Simulation summary

monoclinic C10H8Br2N2Pd (C2/c, No. 15) | r²SCAN+SOC | valence spin splitting: 0.00 meV | valence spin splitting coefficient α: 0.00 eV Å | conduction spin splitting: 0.00 meV | conduction spin splitting coefficient α: 0.00 eV Å
wulfenite (lead molybdenum oxide) (I4_1/a, No. 88) | r²SCAN+SOC | valence spin splitting: 0.00 meV | valence spin splitting coefficient α: 0.00 eV Å | conduction spin splitting: 0.00 meV | conduction spin splitting coefficient α: 0.00 eV Å
monoclinic Cs3Ba2PaS6 (C2/m, No. 12) | r²SCAN+SOC | valence spin splitting: 0.00 meV | valence spin splitting coefficient α: 0.00 eV Å | conduction spin splitting: 0.00 meV | conduction spin splitting coefficient α: 0.00 eV Å
monoclinic Rb2GeSe3 (C2/m, No. 12) | r²SCAN+SOC | valence spin splitting: 0.00 meV | valence spin splitting coefficient α: 0.00 eV Å | conduction spin splitting: 0.00 meV | conduction spin splitting coefficient α: 0.00 eV Å
monoclinic Cs2K4Be2O5 (C2/m, No. 12) | r²SCAN+SOC | valence spin splitting: 0.00 meV | valence spin splitting coefficient α: 0.00 eV Å | conduction spin splitting: 0.00 meV | conduction spin splitting coefficient α: 0.00 eV Å
triclinic LiBaMg2AlSi3O10F2 (P1, No. 1) | r²SCAN+SOC | valence spin splitting: 4 meV | conduction spin splitting: 0.00 meV
Bi6GaNb3O18 (P1) | r²SCAN+SOC | valence spin splitting: 9 meV | conduction spin splitting: 65 meV | conduction spin splitting coefficient α: 0.42 eV Å
monoclinic CaCuN (C2/c, No. 15) | r²SCAN+SOC | valence spin splitting: 0.00 meV | valence spin splitting coefficient α: 0.00 eV Å | conduction spin splitting: 0.00 meV | conduction spin splitting coefficient α: 0.00 eV Å
orthorhombic C6H6AgClO4 (Cmcm, No. 63) | r²SCAN+SOC | valence spin splitting: 0.00 meV | valence spin splitting coefficient α: 0.00 eV Å | conduction spin splitting: 0.00 meV | conduction spin splitting coefficient α: 0.00 eV Å
Li2CaTa2O7 (Cmcm) | r²SCAN+SOC | valence spin splitting: 0.00 meV | valence spin splitting coefficient α: 0.00 eV Å | conduction spin splitting: 0.00 meV | conduction spin splitting coefficient α: 0.00 eV Å
monoclinic TlPdInF6 (C2, No. 5) | r²SCAN+SOC | valence spin splitting: 21 meV | conduction spin splitting: 20 meV
Cs3AlGe2O7 (C2/c) | r²SCAN+SOC | valence spin splitting: 0.00 meV | valence spin splitting coefficient α: 0.00 eV Å | conduction spin splitting: 0.00 meV | conduction spin splitting coefficient α: 0.00 eV Å
triclinic Rb3AgO3 (P-1, No. 2) | r²SCAN+SOC | valence spin splitting: 0.00 meV | valence spin splitting coefficient α: 0.00 eV Å | conduction spin splitting: 0.00 meV | conduction spin splitting coefficient α: 0.00 eV Å
cubic Cs2CaSnBr6 (Fm-3m, No. 225) | r²SCAN+SOC | valence spin splitting: 0.00 meV | valence spin splitting coefficient α: 0.00 eV Å | conduction spin splitting: 0.00 meV | conduction spin splitting coefficient α: 0.00 eV Å
monoclinic K2(PF6)Br (C2/m, No. 12) | r²SCAN+SOC | valence spin splitting: 0.00 meV | valence spin splitting coefficient α: 0.00 eV Å | conduction spin splitting: 0.00 meV | conduction spin splitting coefficient α: 0.00 eV Å
Li2Mg5H12 (C2/m) | r²SCAN+SOC | valence spin splitting: 0.00 meV | valence spin splitting coefficient α: 0.00 eV Å | conduction spin splitting: 0.00 meV | conduction spin splitting coefficient α: 0.00 eV Å
SrAgScSe3 (P21/m) | r²SCAN+SOC | valence spin splitting: 0.00 meV | valence spin splitting coefficient α: 0.00 eV Å | conduction spin splitting: 0.00 meV | conduction spin splitting coefficient α: 0.00 eV Å
RbK2AsO4 (I-42m) | r²SCAN+SOC | valence spin splitting: 0.00 meV | conduction spin splitting: 0.00 meV
monoclinic RbSrAsS4 (P2_1/m, No. 11) | r²SCAN+SOC | valence spin splitting: 0.00 meV | valence spin splitting coefficient α: 0.00 eV Å | conduction spin splitting: 0.00 meV | conduction spin splitting coefficient α: 0.00 eV Å
monoclinic C17H13ClO2 (P2_1, No. 4) | r²SCAN+SOC | valence spin splitting: 0.00 meV | conduction spin splitting: 0.00 meV
trigonal BaGaGeH (P3m1, No. 156) | r²SCAN+SOC | valence spin splitting: 0.00 meV | conduction spin splitting: 0.00 meV | conduction spin splitting coefficient α: 0.18 eV Å
orthorhombic Cs3NaTe2 (Ibam, No. 72) | r²SCAN+SOC | valence spin splitting: 0.00 meV | valence spin splitting coefficient α: 0.00 eV Å | conduction spin splitting: 0.00 meV | conduction spin splitting coefficient α: 0.00 eV Å
orthorhombic C12H10Br2CdN4S4 (P2_12_12, No. 18) | r²SCAN+SOC | valence spin splitting: 4 meV | valence spin splitting coefficient α: 0.07 eV Å | conduction spin splitting: 0.00 meV
Rb3Mg2SnCl9 (P-3m1) | r²SCAN+SOC | valence spin splitting: 0.00 meV | valence spin splitting coefficient α: 0.00 eV Å | conduction spin splitting: 0.00 meV | conduction spin splitting coefficient α: 0.00 eV Å
Tl2SrHgBr6 (R3) | r²SCAN+SOC | valence spin splitting: 91 meV | conduction spin splitting: 0.00 meV
trigonal TlInF6 (P-31c, No. 163) | r²SCAN+SOC | valence spin splitting: 0.00 meV | valence spin splitting coefficient α: 0.00 eV Å | conduction spin splitting: 0.00 meV | conduction spin splitting coefficient α: 0.00 eV Å
monoclinic (NH4)2CrO4 (C2/m, No. 12) | r²SCAN+SOC | valence spin splitting: 0.00 meV | valence spin splitting coefficient α: 0.00 eV Å | conduction spin splitting: 0.00 meV | conduction spin splitting coefficient α: 0.00 eV Å
monoclinic LiLuW2O8 (P2/c, No. 13) | r²SCAN+SOC | valence spin splitting: 0.00 meV | valence spin splitting coefficient α: 0.00 eV Å | conduction spin splitting: 0.00 meV | conduction spin splitting coefficient α: 0.00 eV Å
tetragonal AgCd2GaS4 (I-42m, No. 121) | r²SCAN+SOC | valence spin splitting: 2 meV | valence spin splitting coefficient α: 0.05 eV Å | conduction spin splitting: 0.00 meV
cubic K6NbAs3O (P2_13, No. 198) | r²SCAN+SOC | valence spin splitting: 10 meV | valence spin splitting coefficient α: 0.11 eV Å | conduction spin splitting: 0.00 meV
hexagonal BaLuSi4N7 (P6_3mc, No. 186) | r²SCAN+SOC | valence spin splitting: 0.00 meV | conduction spin splitting: 0.00 meV | conduction spin splitting coefficient α: 0.05 eV Å
monoclinic Li5BiSi2O8 (C2, No. 5) | r²SCAN+SOC | valence spin splitting: 5 meV | conduction spin splitting: 150 meV | conduction spin splitting coefficient α: 0.67 eV Å